formula; case; theory; remark; result
cubic niobium nitride (100)/Ca3SnO(100) interface; -; r2SCAN+rVV10 with HSE06 band edges; this method failed a lab check: a barrier's change between two metals on one substrate; "barrier height Φ_Bn 0.64 eV; barrier height Φ_Bp -0.40 eV"
IrGa on top of β-Ga2O3(001); -; r2SCAN with HSE06 band edges; this method failed its lab check; "barrier height Φ_Bn 1.43 eV; barrier height Φ_Bp 2.76 eV"
Sn substituting for Ga at the Au(001)/GaAs(001) interface; 2D concentration of 1.56×10¹⁴ atoms per cm²; DFT-r2SCAN; "a lone dopant may differ; an idealized interface; this method failed its lab check on Si and Ge"; "electron Schottky barrier height 0.48 eV; p-type Schottky barrier height 0.48 eV"
TmTl(110)/zinc germanium nitride (010) interface; -; r2SCAN+rVV10 with HSE06 band edges; "this method failed a lab check: a barrier's change between two metals on one substrate; 4f levels left out"; "barrier height Φ_Bn 1.31 eV; barrier height Φ_Bp 1.96 eV"
hexagonal niobium nitride (10-10)/Ca4As2O(001) interface; -; r2SCAN+rVV10 with HSE06 band edges; this method failed a lab check: a barrier's change between two metals on one substrate; "barrier height Φ_Bn 1.55 eV; barrier height Φ_Bp 0.31 eV"
ScAg on top of 6H-SiC(000-1); -; r2SCAN with HSE06 band edges; this method failed its lab check; "barrier height Φ_Bn 0.91 eV; barrier height Φ_Bp 2.00 eV"
ruthenium(11-20) contact to WSSe monolayer (S side down); -; r2SCAN+rVV10 with HSE06 band edges; this method failed a lab check: a barrier's change between two contacts, against spectra; "barrier height Φ_Bn 0.808 eV; barrier height Φ_Bp 1.122 eV"
TiPt3 on top of gallium arsenide (100); -; r2SCAN with HSE06 band edges; this method failed its lab check; "barrier height Φ_Bn 0.83 eV; barrier height Φ_Bp 0.39 eV"
TbHg(100)/hexagonal silicon nitride (10-10) interface; -; r2SCAN+rVV10 with HSE06 band edges; "this method failed a lab check: a barrier's change between two metals on one substrate; 4f levels left out"; "barrier height Φ_Bn 3.02 eV; barrier height Φ_Bp 2.77 eV"
YIr on H-terminated diamond(001); -; r2SCAN with HSE06 band edges; this method failed its lab check; "barrier height Φ_Bn 3.46 eV; barrier height Φ_Bp 1.83 eV"
R-3m PdCoO2(01-12) on P63/mmc CuScO2(10-10); -; r2SCAN+rVV10 with HSE06 band edges; this method failed a lab check: a barrier's change between two metals on one substrate; "barrier height Φ_Bn 2.19 eV; barrier height Φ_Bp 1.46 eV"
molybdenum(100) contact to zirconium disulfide monolayer; -; r2SCAN+rVV10 with HSE06 band edges; "the sheet didn't stay whole; this method failed a lab check: a barrier's change between two contacts, against spectra"; "barrier height Φ_Bn 0.598 eV; barrier height Φ_Bp 1.389 eV"